DFT results

Q: What does GGA-PBEsol give for cobalt (Co) [Fm-3m, No. 225] (under (111)[1-10] shear, all other stress components relaxed)?
A: The ΔV/V0 at shear strain γ = 1.4% is 0.0 %, the ΔV/V0 at shear strain γ = 3.5% is 0.1 %, the ΔV/V0 at shear strain γ = 7% is 0.2 %, the ΔV/V0 at shear strain γ = 10.5% is 0.4 %, the ΔV/V0 at shear strain γ = 12.2% is 0.5 % and the ΔV/V0 at shear strain γ = 14% is 0.7 %.

Q: What does ωB97X-D3(BJ) give for the gas-phase formation of In(CH3O)3 and HCl from In(CH3O)2Cl and CH3OH by protonolysis?
A: The entropy of reaction at 298 K and 1 bar is -21.9 J/(mol K) and the zero-point energy difference (products minus reactants) is -11.9 kJ mol⁻¹.

Q: What does GGA-PBEsol give for (Lu, Ta) co-doped anatase TiO2 (1 Lu_Ti + 1 Ta_Ti in 16 f.u.) (lowest-energy arrangement found, σ = 0, space group Pm, anatase reference axes with a ≤ b, monodomain at 0 K, constant strain) (remark: the same calculation in r2SCAN+rVV10 missed its lab check; the cell is polar, so this may be a frozen ferroelectric's response)?
A: The relative permittivity εr in the b direction from the D–E chord between ±1 MV/cm is 78.1, the P(1 MV/cm) − P(0) along b is 6.83 μC/cm² and the energy-storage density W at E = 1 MV/cm (E ∥ b) is 3.09 J/cm³.

Q: What does r²SCAN give for an O atom (neighbours Ga at 1.86 Å (which has 5 O), Ga at 1.86 Å (3 O), Zn at 1.99 Å (5 O); 3.25 Å from the defect) at an O vacancy (charge +1; the missing O was bonded to 3 Ga; nearest metals Ga at 1.9 Å, Ga at 2.1 Å, Ga at 2.9 Å, Ga at 3.0 Å and Zn at 3.5 Å) in non-crystalline Ga-Zn oxide of metal composition Ga:Zn = 5:1 (remark: a learned potential made the glass; this form is never the stable one in HSE06)?
A: The s-projected atomic spin population (PAW sphere) is 0.004 electrons and the α minus β p-electron population in the atom's PAW sphere is 0.040 electrons.